Chevrel-phase LaMo6Se8
functional: r²SCAN
E_F-referenced center of mass of the occupied Se 4p partial DOS: -3.51 eV

TbNi5Ge3 (Pnma)
functional: r²SCAN
ρλ along the worst axis: 38.7 ×10⁻¹⁶ Ω m²

K2Na2Eu4Ta2O13 (C2/c)
functional: r²SCAN
pressure derivative of the band gap: 5.5 meV/GPa
calculated derivative of the band gap with respect to ln V: -0.48 eV
calculated dE_g^dir/d ln V: -0.51 eV
logarithmic volume derivative of the magnetic moment: 0.11
incompressibility K: 87.6 GPa

quadruple perovskite PrCu3Ru4O12
functional: r²SCAN+U
real part of the relative permittivity at 633 nm: 5.2
absorptive part ε_2 of the complex permittivity for 633 nm light: 2.6

Y4GaC2Bi (P-6m2)
functional: r²SCAN
plasma frequency ω_p: 4.13 eV
RMS Fermi velocity: 8.71 ×10⁵ m/s
λ × ρ_0: 26.0 ×10⁻¹⁶ Ω m²
smallest intraband plasma frequency: 0.29 eV
max. plasma freq.: 5.05 eV
ρ_0λ along the best axis: 17.4 ×10⁻¹⁶ Ω m²

C12H9BrClN3O4 (P-1)
functional: HSE06
calculated energy gap: 2.9 eV

Zr2Ru (I4/mmm)
functional: r²SCAN
V_zz(Zr): 3.08 ×10²¹ V/m²
η_Q(Zr): 0.00
Zr quadrupolar coupling magnitude: 13.1 MHz
highest-frequency Zr NQR line: 3.94 MHz
V_zz(Ru): -0.68 ×10²¹ V/m²
η_Q(Ru): 0.00

La2PdZn3 (Pmm2)
functional: r²SCAN
elastic tensor component C44: 16.3 GPa
elastic tensor component C55: 15.0 GPa
elastic tensor component C66: 14.8 GPa

CaPb2TeO6 (P21/c)
functional: r²SCAN
6s-projected electron count per Pb site in the occupied bands: 1.9
normalized first moment of the occupied Pb 6s projected density of states about the VBM: -5.61 eV
6p-projected electron count per Pb site in the occupied bands: 1.0
normalized first moment of the occupied Pb 6p projected density of states about the VBM: -2.78 eV
5s-projected electron count per Te site in the occupied bands: 0.7
normalized first moment of the occupied Te 5s projected density of states about the VBM: -9.30 eV

La3Rh4P4 (Immm)
functional: r²SCAN
elastic tensor component C11: 203 GPa
elastic tensor component C12: 91.9 GPa
elastic tensor component C13: 93.6 GPa
elastic tensor component C22: 222 GPa
elastic tensor component C23: 107 GPa
elastic tensor component C33: 226 GPa

CsTlCaBr6 (P312)
functional: r²SCAN+rVV10 shifted to the HSE06 gap
refractive index perpendicular to the c axis at 589 nm: 1.93
c-axis refractive index at 589 nm: 1.88

ScAuGe (F-43m)
functional: r²SCAN
avg. Bader vol. (Sc): 11.3 Å3
avg. Bader vol. (Au): 26.7 Å3
avg. Bader vol. (Ge): 22.5 Å3

Ru3CuAl4 (Pmmm)
functional: r²SCAN
real part of the relative permittivity at 633 nm: 3.9
absorptive part ε_2 of the complex permittivity for 633 nm light: 17

CdBi2 (Pnnm)
functional: r²SCAN+rVV10
interband imaginary permittivity ε″ at 0.5 eV: 39
interband imaginary permittivity ε″ at 0.75 eV: 44
interband imaginary permittivity ε″ at 1 eV: 41
interband imaginary permittivity ε″ at 1.25 eV: 27
interband imaginary permittivity ε″ at 1.5 eV: 25
interband imaginary permittivity ε″ at 2 eV: 21

SrLaI5 (P21/m)
functional: r²SCAN+rVV10
formation energy per atom: -1.8 eV atom⁻¹

TbOs2 (P63/mmc), 189Os Mössbauer spectrum
functional: r²SCAN
mean IS (rel. to Ir-189 source): -1.40 mm/s

CdIn2Se2S2 (C2)
functional: r²SCAN+rVV10
DOS effective mass m_d* of the conduction band: 0.18 mₑ
conduction-band effective DOS at 300 K: 1.9e+18 cm^-3
CB1–CB2 separation: 1.67 eV
effective mass of a hole (m*_h): 0.72 mₑ
effective hole mass for density of states calculations: 1.2 mₑ
300 K effective density of valence-band states N_V: 3.1e+19 cm^-3

inverse Heusler Fe2NiAl
functional: r²SCAN
avg. Bader vol. (Fe): 12.8 Å3
avg. Bader vol. (Ni): 14.8 Å3
avg. Bader vol. (Al): 6.0 Å3

TiP4O12 (C2/c)
functional: r²SCAN
atomic volume: 13 Å^3/atom

MnNi9Ga2 (P4/mmm)
functional: r²SCAN
volume-specific absorption cross-section σ_abs/V of a small sphere in H₂O (400–700 nm): 15 μm²/μm³
volume-specific absorption cross-section σ_abs/V of a small sphere in H₂O (700–1350 nm): 3.9 μm²/μm³

Zr3Rh2AuAl3 (P-62m)
functional: r²SCAN
avg. Bader vol. (Zr): 14.2 Å3
avg. Bader vol. (Rh): 26.3 Å3
avg. Bader vol. (Au): 30.6 Å3
avg. Bader vol. (Al): 11.0 Å3

Li2PbGeO4 (Pmn21)
functional: HSE06
calculated energy gap: 4.4 eV

Sr2CuF6 (Cmce)
functional: r²SCAN
spontaneous magnetization: 0.087 T

C24H20FeN10O2 (P-1)
functional: r²SCAN+rVV10
avg. Bader vol. (Fe): 9.1 Å3
avg. Bader vol. (C): 9.9 Å3
avg. Bader vol. (O): 17.0 Å3
avg. Bader vol. (N): 17.1 Å3
avg. Bader vol. (H): 5.4 Å3